Computed values

Formula  Symmetry  System  Theory  Remark  Result
HfO2  Pca21  N on O's site next to Si on Hf's site, in its lowest form at each charge  r²SCAN  not checked against measurements  relaxation volume (charge +1, Fermi level at the valence band top) 2.1 Å³; relaxation volume (charge +1, Fermi level at the conduction band bottom) 3.8 Å³; slope of the formation energy with tensile biaxial strain in the (001) plane (charge +1, Fermi level at the valence band top) 18 meV/%; slope of the formation energy with tensile strain under uniaxial stress along [100] (charge +1, Fermi level at the valence band top) -17 meV/%
Al3Li  Pm-3m  Li vacancy  r²SCAN  -  relaxation volume (216-site supercell) -5.2 Å³; distance from the vacant site to the nearest Al atom 2.79 Å
zinc-blende gallium arsenide  #216  Ga vacancy, global-minimum configuration found for each charge state  HSE06  -  relaxation volume (charge -3, Fermi level at the valence band top) -13.5 Å³; relaxation volume (charge -3, Fermi level at the conduction band bottom) -69.8 Å³; slope of the formation energy with tensile biaxial strain in the (001) plane (charge -3, Fermi level at the valence band top) 70 meV/%; slope of the formation energy with tensile strain under uniaxial stress along [110] (charge -3, Fermi level at the valence band top) 34 meV/%
wurtzite aluminum nitride  #186  Al vacancy next to a Ca atom occupying an Al lattice site, ground-state configuration along the migration path  HSE06  the pair may not be bound; not checked against measurements  relaxation volume (charge -4, Fermi level at the valence band top) 19.5 Å³; relaxation volume (charge -4, Fermi level at the conduction band bottom) -8.5 Å³
wurtzite gallium nitride  #186  Ga vacancy next to a Mg atom occupying a Ga lattice site, ground-state configuration along the migration path  PBEsol  the pair may not be bound; a rival form or path lies close; not checked against measurements  relaxation volume (charge -4, Fermi level at the valence band top) 8.4 Å³; relaxation volume (charge -4, Fermi level at the conduction band bottom) -14.0 Å³
zinc-blende SiGe  -  Si vacancy, alloy with ordered site occupancies, energetically preferred defect structure taken separately for each charge  r²SCAN  not checked against measurements  relaxation volume (charge +1, Fermi level at the valence band top) -7.9 Å³; relaxation volume (charge +1, Fermi level at the conduction band bottom) -10.7 Å³; slope of the formation energy with tensile biaxial strain in the (001) plane (charge +1, Fermi level at the valence band top, minimum over orientations) 23 meV/%; slope of the formation energy with tensile biaxial strain in the (001) plane (charge +1, Fermi level at the valence band top, maximum over orientations) 69 meV/%; slope of the formation energy with tensile strain under uniaxial stress along [110] (charge +1, Fermi level at the valence band top, minimum over orientations) -24 meV/%; slope of the formation energy with tensile strain under uniaxial stress along [110] (charge +1, Fermi level at the valence band top, maximum over orientations) 46 meV/%
diamond cubic Si  Fd-3m  Sn on Si's site next to a vacancy of Si, in its lowest form at each charge  HSE06  -  relaxation volume (charge -1, Fermi level at the valence band top) -11.6 Å³; relaxation volume (charge -1, Fermi level at the conduction band bottom) -8.7 Å³; slope of the formation energy with tensile biaxial strain in the (001) plane (charge -1, Fermi level at the valence band top, minimum over orientations) 76 meV/%; slope of the formation energy with tensile biaxial strain in the (001) plane (charge -1, Fermi level at the valence band top, maximum over orientations) 116 meV/%; slope of the formation energy with tensile strain under uniaxial stress along [110] (charge -1, Fermi level at the valence band top, minimum over orientations) -45 meV/%; slope of the formation energy with tensile strain under uniaxial stress along [110] (charge -1, Fermi level at the valence band top, maximum over orientations) 116 meV/%
L12 scandium trialuminide  -  Ni atom occupying a Sc lattice site  RPBE  not checked against measurements  relaxation volume -4.5 Å³; slope of the formation energy with tensile biaxial strain in the (001) plane (minimum over orientations) 15 meV/%; slope of the formation energy with tensile biaxial strain in the (001) plane (maximum over orientations) 79 meV/%; slope of the formation energy with tensile strain under uniaxial stress along [100] (minimum over orientations) -20 meV/%; slope of the formation energy with tensile strain under uniaxial stress along [100] (maximum over orientations) 33 meV/%
cubic RhSi (rhodium silicide)  #198  antisite Rh on the Si sublattice  r²SCAN  -  relaxation volume (216-site supercell) 6.0 Å³; distance from the defect atom to the nearest Rh atom 2.66 Å; Bader charge of the Rh defect atom -0.25 e
θ-alumina  #12  Al vacancy, global-minimum configuration found for each charge state  HSE06  not checked against measurements  relaxation volume (charge -2, Fermi level at the valence band top) -1.4 Å³; relaxation volume (charge -2, Fermi level at the conduction band bottom) -15.9 Å³
HfZrO4  Pc  Au on Hf's site, an ordered alloy, in its lowest form at each charge  r²SCAN  not checked against measurements  relaxation volume (charge -1, Fermi level at the valence band top) 1.1 Å³; relaxation volume (charge -1, Fermi level at the conduction band bottom) -1.0 Å³; slope of the formation energy with tensile biaxial strain in the (001) plane (charge -1, Fermi level at the valence band top) 58 meV/%; slope of the formation energy with tensile strain under uniaxial stress along [100] (charge -1, Fermi level at the valence band top) 0 meV/%
3C-silicon carbide  -  P atom occupying a Si lattice site next to a B atom occupying a C lattice site, global-minimum configuration found for each charge state  r²SCAN  not checked against measurements  relaxation volume (charge 0) 2.5 Å³; slope of the formation energy with tensile biaxial strain in the (001) plane (charge 0) -48 meV/%; slope of the formation energy with tensile strain under uniaxial stress along [110] (charge 0, minimum over orientations) -26 meV/%; slope of the formation energy with tensile strain under uniaxial stress along [110] (charge 0, maximum over orientations) -25 meV/%
zinc-blende GaP  F-43m  O on P's site next to Si on Ga's site, in its lowest form at each charge  DD-r2SCAN  the pair may not be bound; not checked against measurements  relaxation volume (charge +2, Fermi level at the valence band top) -2.8 Å³; relaxation volume (charge +2, Fermi level at the conduction band bottom) -8.6 Å³; slope of the formation energy with tensile biaxial strain in the (001) plane (charge +2, Fermi level at the valence band top, minimum over orientations) -12 meV/%; slope of the formation energy with tensile biaxial strain in the (001) plane (charge +2, Fermi level at the valence band top, maximum over orientations) 78 meV/%; slope of the formation energy with tensile strain under uniaxial stress along [110] (charge +2, Fermi level at the valence band top, minimum over orientations) -17 meV/%; slope of the formation energy with tensile strain under uniaxial stress along [110] (charge +2, Fermi level at the valence band top, maximum over orientations) 85 meV/%
cubic yttrium oxide  -  Mn atom occupying an Y lattice site, global-minimum configuration found for each charge state  r²SCAN  not checked against measurements  relaxation volume (charge +1, Fermi level at the valence band top) -17.9 Å³; relaxation volume (charge +1, Fermi level at the conduction band bottom) -13.6 Å³
rutile GeO2  P42/mnm  Cu on Ge's site, in its lowest form at each charge  HSE06  not checked against measurements  relaxation volume (charge 0) 3.3 Å³
fcc gold  -  monovacancy next to a substitutional Co dopant, ground-state configuration along the migration path  RPBE  a rival form or path lies close; the same calculation in PBEsol missed its lab check  relaxation volume -12.7 Å³
cubic C (carbon)  #227  Zn interstitial, ground-state configuration along the migration path  HSE06  the same calculation in r2SCAN missed its lab check  relaxation volume (charge +2, Fermi level at the valence band top) 15.8 Å³; relaxation volume (charge +2, Fermi level at the conduction band bottom) 17.5 Å³
monoclinic gallium oxide  -  H interstitial next to a Ge atom occupying a Ga lattice site, global-minimum configuration found for each charge state  HSE06  not checked against measurements  relaxation volume (charge 0) 3.6 Å³; slope of the formation energy with tensile biaxial strain in the (001) plane (charge 0) -10 meV/%; slope of the formation energy with tensile strain under uniaxial stress along [100] (charge 0) -39 meV/%
B4 zinc oxide  -  K interstitial, ground-state configuration along the migration path  PBEsol  a rival form or path lies close; not checked against measurements  relaxation volume (charge +1, Fermi level at the valence band top) 20.4 Å³; relaxation volume (charge +1, Fermi level at the conduction band bottom) 22.0 Å³
m-zirconia  -  Cu atom occupying a Zr lattice site, global-minimum configuration found for each charge state  DD-r2SCAN  not checked against measurements  relaxation volume (charge -3, Fermi level at the valence band top) 9.0 Å³; relaxation volume (charge -3, Fermi level at the conduction band bottom) 8.1 Å³; slope of the formation energy with tensile biaxial strain in the (001) plane (charge -3, Fermi level at the valence band top) -211 meV/%; slope of the formation energy with tensile strain under uniaxial stress along [100] (charge -3, Fermi level at the valence band top) -151 meV/%
quartz (silica)  #154  P atom occupying an O lattice site, global-minimum configuration found for each charge state  DD-r2SCAN  the spin is unsure; not checked against measurements  relaxation volume (charge +1, Fermi level at the valence band top) 21.5 Å³; relaxation volume (charge +1, Fermi level at the conduction band bottom) 42.2 Å³
C54-titanium disilicide  -  Ti vacancy next to an Au atom occupying a Ti lattice site, ground-state configuration along the migration path  PBEsol  a rival form or path lies close; not checked against measurements  relaxation volume -0.9 Å³
hexagonal Ti$_{5}$Si$_{3}$ (pentatitanium trisilicide)  #193  Ti self-interstitial, one host Si atom pushed out of its lattice position  r²SCAN  -  relaxation volume (192-site supercell) 18.1 Å³; distance from the defect atom to the nearest Ti atom 2.66 Å
monoclinic InGaZnO$_{4}$ (IGZO)  #10  W atom occupying an In lattice site, ordered cation arrangement, most stable geometry at each charge q  HSE06  a doubtful state; not checked against measurements  relaxation volume (charge +3, Fermi level at the valence band top) 10.9 Å³; relaxation volume (charge +3, Fermi level at the conduction band bottom) 22.0 Å³; slope of the formation energy with tensile biaxial strain in the (001) plane (charge +3, Fermi level at the valence band top) 262 meV/%; slope of the formation energy with tensile strain under uniaxial stress along [100] (charge +3, Fermi level at the valence band top) 13 meV/%